First-principles data

| Crystal | Space group | System | observed | Method | E_f [eV/atom] |
|---|---|---|---|---|---|
| τ1-Fe3Al3Si2 | - | - | - | r²SCAN | -0.22 |
| W2Mo2C3 | Pmn2_1 | - | - | r²SCAN | -0.05 |
| Co2NiPt4Cu2 | P-3m1 | - | - | r²SCAN | -0.05 |
| Mg30SnTe32 | P-43m | - | - | r²SCAN+rVV10 | -0.95 |
| SiS2 | I4_1/acd | - | SiS2 (Ibam): formation enthalpy -250.6 kJ/mol (298 K) | r²SCAN | -0.75 |
| Ti16Ge5N12 | P-6m2 | - | - | GGA-PBEsol | -1.58 |
| FePt2Cu | P4/mmm | - | - | r²SCAN | -0.31 |
| In2Ti2Ta2N3 | R-3m | - | - | r²SCAN | -1.11 |
| CsTa14W20Sb4 | P4/mmm | - | - | r²SCAN | -0.07 |
| CaPbS2 | I4_1/amd | - | - | r²SCAN+rVV10 | -1.56 |
| Mn3As | Cmcm | - | - | r²SCAN | -0.28 |
| InTaO3 | Fd-3m | - | - | r²SCAN | -2.44 |
| LiDyTe2 | R-3m | - | - | r²SCAN+rVV10 | -1.52 |
| NiPtPb3 | P-3m1 | spin-unpolarized | - | r²SCAN | -0.07 |
| Pt8Ag14F | P2/m | - | - | r²SCAN | -0.13 |
| YbSnCl4 | P2/m | - | - | r²SCAN | -1.84 |